{"formula": "ScF3 (100) facet at its site of sixfold coordination", "case": "reaction Sc* + 3 F* + 3 HCl(g) → Sc vacancy + ScCl3(g) + 3 HF(g) at a top Sc atom (originally bonded to 6 F), 1.62 nm² surface cell", "xc": "r²SCAN+rVV10", "remark": "this method missed its lab check on which materials etch; includes a rearrangement of the surface; the vacancy's form may be peculiar to r2SCAN+rVV10", "energy of the overall reaction per atom removed [eV]": 4.96}
{"formula": "LaF3(0001) surface", "case": "reaction La* + 3 F* + 3 SiH4(g) → La vacancy + LaH3(g) + 3 SiH3F(g) at a top La atom (originally bonded to 9 F), 1.33 nm² surface cell", "xc": "r²SCAN+rVV10", "remark": "this method missed its lab check on which materials etch", "energy of the overall reaction per atom removed [eV]": 10.51}
{"formula": "surface-fluorinated α-Al2O3(0001), 15.3 F nm⁻²", "case": "reaction Al* + 3 F* + 2 Ga(NMe2)3(g) → Al vacancy + AlF(NMe2)2(g) + 2 GaF(NMe2)2(g) at a top Al atom (originally bonded to 3 O and 3 F), 1.37 nm² surface cell", "xc": "ωB97M-V//r²SCAN+rVV10", "remark": "r2SCAN+rVV10 missed its lab check on which materials etch", "energy of the overall reaction per atom removed [eV]": 5.23}
{"formula": "bulk ZrF4 crystal", "sg": "C2/c", "case": "etch reaction ZrF4(s) + 3 HCl(g) → ZrFCl3(g) + 3 HF(g)", "xc": "HSE06-D3(BJ)//r²SCAN+rVV10", "remark": "only r2SCAN+rVV10 has a lab check's verdict", "energy of the overall reaction per atom removed [eV]": 2.72}
{"formula": "fluorinated β-Ga2O3(010), with 11.6 F per nm²", "case": "reaction Ga* + 3 F* + 3 iPrOH(g) → Ga vacancy + Ga(OiPr)3(g) + 3 HF(g) at a top Ga atom (originally bonded to 3 F and 2 O), 1.37 nm² cell", "xc": "RPBE//r²SCAN+rVV10", "remark": "r2SCAN+rVV10 missed its lab check on which materials etch; the surface is metastable, as it has a lower form", "energy of the overall reaction per atom removed [eV]": 3.21}
{"formula": "β-ZrF4(-111)", "case": "reaction Zr* + 4 F* + HCl(g) → Zr vacancy + ZrF3Cl(g) + HF(g) at a top Zr atom (originally bonded to 6 F), 1.80 nm² cell", "xc": "HSE06-D3(BJ)//r²SCAN+rVV10", "remark": "r2SCAN+rVV10 missed its lab check on which materials etch", "energy of the overall reaction per atom removed [eV]": 2.56}
{"formula": "amorphous AlF3", "case": "reaction Al* + 3 F* + Sn(acac)2(g) → Al vacancy + AlF2(acac)(g) + SnF(acac)(g) at a top Al atom (originally bonded to 5 F), 1.39 nm² surface cell", "xc": "r²SCAN+rVV10", "remark": "this method missed its lab check on which materials etch; one site of one small amorphous model", "energy of the overall reaction per atom removed [eV]": 2.97}
{"formula": "NiCl2(10-14)", "case": "reaction Ni* + 2 Cl* + NMe3(g) → Ni vacancy + NiCl2(NMe3)(g) at a top Ni atom (originally bonded to 5 Cl), 1.44 nm² cell", "xc": "rev-vdW-DF2//r²SCAN+rVV10", "remark": "not checked against measurements", "energy of the overall reaction per atom removed [eV]": 1.57}
{"formula": "amorphous HfF4", "case": "reaction Hf* + 4 F* + Al(CH3)3(g) → Hf vacancy + HfF3(CH3)(g) + AlF(CH3)2(g) at a top Hf atom (originally bonded to 6 F), 1.39 nm² surface cell", "xc": "r²SCAN+rVV10", "remark": "this method missed its lab check on which materials etch; one site of one small amorphous model", "energy of the overall reaction per atom removed [eV]": 3.10}
{"formula": "fluorinated anatase TiO2 (101) slab with 10.3 F atoms per square nanometre", "case": "reaction Ti* + 4 F* + Al(CH3)3(g) → Ti vacancy + TiF3(CH3)(g) + AlF(CH3)2(g) at a top Ti atom (originally bonded to 4 O and 2 F), 1.16 nm² surface cell", "xc": "r²SCAN+rVV10", "remark": "this method missed its lab check on which materials etch", "energy of the overall reaction per atom removed [eV]": 3.53}
{"formula": "InF3(01-12)", "case": "reaction In* + 3 F* + 3 Zn(C2H5)2(g) → In vacancy + In(C2H5)3(g) + 3 ZnF(C2H5)(g) at a top In atom (originally bonded to 6 F), 1.17 nm² cell", "xc": "r²SCAN+rVV10", "remark": "this method missed its lab check on which materials etch", "energy of the overall reaction per atom removed [eV]": 4.07}
{"formula": "(100) crystal face of the δ form of ZnCl2", "case": "reaction Zn* + 2 Cl* + 2 Hacac(g) → Zn vacancy + Zn(acac)2(g) + 2 HCl(g) at a top Zn atom (originally bonded to 4 Cl), 1.82 nm² surface cell", "xc": "r²SCAN+rVV10", "remark": "this method missed its lab check on which materials etch", "energy of the overall reaction per atom removed [eV]": 2.80}
{"formula": "bulk GaF3 crystal", "sg": "R-3c", "case": "etch reaction GaF3(s) + NH3(g) → GaF3(NH3)(g)", "xc": "ωB97M-V//r²SCAN+rVV10", "remark": "only r2SCAN+rVV10 has a lab check's verdict", "energy of the overall reaction per atom removed [eV]": 1.09}
{"formula": "a-HfO2 with 6.7 F/nm²", "case": "reaction Hf* + 4 F* + HNMe2(g) → Hf vacancy + HfF3(NMe2)(g) + HF(g) at a top Hf atom (originally bonded to 5 F and 1 O), 1.19 nm² surface cell", "xc": "rev-vdW-DF2//r²SCAN+rVV10", "remark": "r2SCAN+rVV10 missed its lab check on which materials etch; one patch of a glass that a learned potential made; the surface is metastable, as it has a lower form", "energy of the overall reaction per atom removed [eV]": 4.46}
{"formula": "SnF4(001)", "case": "reaction Sn* + 4 F* + HCl(g) → Sn vacancy + SnF3Cl(g) + HF(g) at a top Sn atom (originally bonded to 6 F), 1.65 nm² cell", "xc": "HSE06-D3(BJ)//r²SCAN+rVV10", "remark": "r2SCAN+rVV10 missed its lab check on which materials etch", "energy of the overall reaction per atom removed [eV]": 3.55}
{"formula": "Ru(0001) with an adatom", "case": "reaction Ru* + Hhfac(g) → Ru(hfac)(g) + 0.5 H2(g) at the added Ru atom (originally bonded to 3 Ru), 1.57 nm² surface cell", "xc": "RPBE//r²SCAN+rVV10", "remark": "not checked against measurements; another spin state is close in energy; its electronic state is in doubt", "energy of the overall reaction per atom removed [eV]": 2.66}
{"formula": "F-covered monoclinic HfO2(-111), 18.3 F atoms/nm²", "case": "reaction Hf* + 4 F* + 4 Hhfac(g) → Hf vacancy + Hf(hfac)4(g) + 4 HF(g) at a top Hf atom (originally bonded to already come out onto the surface, 6.3 Å from its site, and has 6 F), 1.31 nm² cell of a rebuilt version of the surface", "xc": "r²SCAN+rVV10", "remark": "this method missed its lab check on which materials etch; the surface has many rebuilt forms, and lower ones may exist; the surface is metastable, as it has a lower form", "energy of the overall reaction per atom removed [eV]": 2.13}
{"formula": "unmodified (10-10) surface of B4-type (wurtzite) ZnO", "case": "reaction Zn* + 2 HCl(g) + CO(g) → Zn vacancy holding 2 H + ZnCl2(CO)(g) at a top Zn atom (originally bonded to 3 O), 1.34 nm² surface cell", "xc": "HSE06-D3(BJ)//r²SCAN+rVV10", "remark": "not checked against measurements", "energy of the overall reaction per atom removed [eV]": -1.36}
{"formula": "amorphous HfOF2", "case": "reaction Hf* + 4 F* + 2 SiCl4(g) → Hf vacancy + HfF2Cl2(g) + 2 SiFCl3(g) at a top Hf atom (originally bonded to 6 F), 1.39 nm² cell", "xc": "RPBE//r²SCAN+rVV10", "remark": "r2SCAN+rVV10 missed its lab check on which materials etch; one site of one small amorphous model", "energy of the overall reaction per atom removed [eV]": 0.27}
{"formula": "fluorinated (110) face of rutile-phase SnO2 carrying 9.3 fluorine atoms per square nanometer", "case": "reaction Sn* + 4 F* + CH4(g) → Sn vacancy + SnF3(CH3)(g) + HF(g) at a top Sn atom (originally bonded to 5 O and 1 F), 1.29 nm² surface cell", "xc": "rev-vdW-DF2//r²SCAN+rVV10", "remark": "r2SCAN+rVV10 missed its lab check on which materials etch; sensitive to the slab's thickness", "energy of the overall reaction per atom removed [eV]": 4.90}
{"formula": "bulk CaF2", "sg": "Fm-3m", "case": "etch reaction CaF2(s) + Hacac(g) → CaF(acac)(g) + HF(g)", "xc": "r²SCAN+rVV10", "energy of the overall reaction per atom removed [eV]": 4.01}
{"formula": "Ir(111) with an adatom", "case": "reaction Ir* + 3 HCOOH(g) → Ir(HCOO)3(g) + 1.5 H2(g) at the added Ir atom (originally bonded to 3 Ir), 1.59 nm² surface cell", "xc": "RPBE//r²SCAN+rVV10", "remark": "not checked against measurements; its electronic state is in doubt", "energy of the overall reaction per atom removed [eV]": 1.36}
{"formula": "fluorinated bixbyite Y2O3(111), F areal density 3.1 × 10¹⁴ cm⁻²", "case": "reaction Y* + 3 F* + Sn(acac)2(g) → Y vacancy + YF2(acac)(g) + SnF(acac)(g) at a top Y atom (originally bonded to 3 O and 3 F), 1.94 nm² surface cell", "xc": "ωB97M-V//r²SCAN+rVV10", "remark": "r2SCAN+rVV10 missed its lab check on which materials etch", "energy of the overall reaction per atom removed [eV]": 7.98}
{"formula": "MgF2(110) surface", "case": "reaction Mg* + 2 F* + Al(CH3)3(g) → Mg vacancy + MgF(CH3)(g) + AlF(CH3)2(g) at a top Mg atom (originally bonded to 5 F), 1.58 nm² surface cell", "xc": "rev-vdW-DF2//r²SCAN+rVV10", "remark": "r2SCAN+rVV10 missed its lab check on which materials etch", "energy of the overall reaction per atom removed [eV]": 5.28}